DFT results

CuAgPS$_{4}$ [I$\bar{4}$, No. 82]; DFT (r2SCAN) (remark: without LO-TO splitting); ω$_{max}$(Γ): 532 1/cm